Calculated properties

formula & space group & theory & remark & result \\
\hline
AgCSc$_2$ & R-3m, no. 166 & DFT (r2SCAN) & - & plasma frequency 3.41 eV; Fermi-surface rms average of v$_F$ 4.32 ×10⁵ m/s; figure of merit ρ$_{0λ}$ 21.5 ×10⁻¹⁶ Ω m²; smallest principal plasma frequency 2.38 eV; maximum plasma frequency 3.82 eV; resistivity–mean free path product along the best axis 18.6 ×10⁻¹⁶ Ω m² \\
Ru2ZrGa & Fm-3m & DFT (r2SCAN) & metallic, and in good metals electrons carry most of the heat & bulk/shear modulus ratio 2.60; compressional wave velocity 5.61 km s⁻¹; shear sound velocity 2.83 km s⁻¹; average sound velocity 3.17 km s⁻¹; θ$_{Debye}$ 380 K; amorphous limit of the lattice thermal conductivity 1.0 W/m-K \\
Cr$_2$CuO$_8$Sr & P-1, no. 2 & DFT (r2SCAN) & - & copper site moment 0.67 Bohr magnetons \\
Ba$_5$CaSr$_{12}$ & Cmmm, no. 65 & DFT (r2SCAN) & metallic, and in good metals electrons carry most of the heat & bulk/shear modulus ratio 1.73; compressional wave velocity 2.66 km s⁻¹; shear sound velocity 1.52 km s⁻¹; average sound velocity 1.69 km s⁻¹; θ$_{Debye}$ 130 K; amorphous limit of the lattice thermal conductivity 0.21 W/m-K \\